Calculated properties

crystal, case, method, smallest bonded Rh–Rh distance [Å], longest Rh–Rh bond length [Å], r(Rh_surf–C_ads) [Å], r(Rh_surf–Al_ads) [Å]
uncovered (111) face of rhodium, "surface Rh atom (bonded to 9 Rh, and to C and Al of the adsorbate; 0.2 Å above the adsorbate-free surface's top heavy atom) beside intact adsorbed AlMeCl2, surface coverage 1.01 nm⁻²", r²SCAN+rVV10, 2.65, 2.81, 2.16, 2.44